Calculated properties

HISS gives AuFrI2Cl(100) surface (I4/mmm, #139) (16.2 Å film) a theoretical minimum vertical band gap of 1.961 eV. GGA-PBEsol gives AlCu2Co2(001) surface (I4/mmm, #139) (14.2 Å film) a vacuum work function of 4.60 eV. SevenNet-l3i5 (machine-learned potential) predicts that ordered W0.2Mo0.8Ge2 (Fmmm, #69) has an incompressibility of 169 GPa. WC gives CaCs2I3Cl (Immm, #71) a V/N of 44.3 Å3/atom. HISS gives ordered Cd0.4Zn0.6S0.8Se0.2(010) surface (Imm2, #44) (7.9 Å film) an IP of 6.46 eV. SevenNet-l3i5 (machine-learned potential) gives H_N in ε-Co3N (1 in 6) a substitution energy E_sub of 0.17 eV. HSE predicts that Sr_Ba in TaBaSe3 (P63/mmc, #194) (1 in 6) has a N(E) within ~0.4 eV of E_F of 0.227 states/eV per atom. SCAN+rVV10 predicts that InCu2Sc2(100) surface (P4/mbm, #127) (7.1 Å film) (remark: doubtful: it includes the strain energy of another functional's geometry) has an E_surf of 1.77 J m-2. r²SCAN+rVV10 predicts that a 2D form of CoO2 has a N(E) within ~0.4 eV of E_F of 0.614 states/eV per atom, a spin polarisation near the Fermi level of -93.28 % and a largest local magnetic moment (spin contribution) of 0.713 Bohr magnetons. r²SCAN gives In3Y3SeS5 (Cm, #8) (remark: doubtful: this method may have relaxed the cell to another structure than the given one) a hole effective mass m_h* harmonically averaged over directions of 0.614 m₀, a modulus of rigidity (Hill average) of 13.51 GPa, an E_VRH of 33.32 GPa and an enthalpy of mixing ΔH_mix from the R3m end members YInSe2 and YInS2 of -6.390 meV per atom. r²SCAN+rVV10 gives Sr2AgZn4Ga3 (P-4m2) a N(E) within ~0.4 eV of E_F of 0.387 states/eV per atom. GAM predicts that Ga2Y4O (P21/m, #11) (remark: doubtful: it includes the strain energy of another functional's geometry) has a formation energy from the elements of -0.93 eV per atom. MS-B86bl gives GaAg3Sr(100) surface (I4mm, #107) (9.4 Å film) a vacuum work function of 3.42 eV. r²SCAN predicts that Al2Zn2Mg(100) surface (I4/mmm, #139) (5.8 Å film) has an E_surf of 1.10 J m-2. GGA-PBEsol gives Al9TaTi2 (C2/m, #12) a lowest Γ-point phonon frequency excluding acoustic modes (imaginary reported as negative) of 129.3 cm-1. HSE predicts that ZnNiLa2O6(11-20) surface (R-3, #148) (11.0 Å film) has a theoretical minimum vertical band gap of 1.934 eV. SevenNet-l3i5 (machine-learned potential) gives LaCaAsSe(11-20) surface (R3m, #160) (8.6 Å film) an E_surf of 0.86 J m-2. GGA-PBEsol predicts that GaBAsSb (Pmm2) has a N(E) within ~0.4 eV of E_F of 0.095 states/eV per atom. HSE06+D3 gives 4H-CdBr2 a V/N of 30.0 Å3/atom. GGA-PBEsol predicts that Sr2Ga2Al (C2/m) has a closest atom–atom distance of 2.692 angstrom. GGA-PBEsol gives Al5CoIr4(101) surface (P4/mmm, #123) (11.6 Å film) an E_surf of 3.07 J m-2. DD-r²SCANH predicts that Ru_Mg in layered hexagonal MoMgN2 (1 in 8) has a theoretical largest gap near E_F of 1.120 eV and a theoretical E_LUMO − E_HOMO of 1.120 eV. GGA-PBEsol predicts that the (0001) surface of YLuO3 (R-3) (14.9 Å film) has an E_surf of 1.52 J m-2. HSEsol predicts that FeCo7Pd4 (P3m1) has a N(E) within ~0.4 eV of E_F of 0.320 states/eV per atom, a spin polarisation near the Fermi level of -28.64 % and a largest local magnetic moment (spin contribution) of 3.290 Bohr magnetons.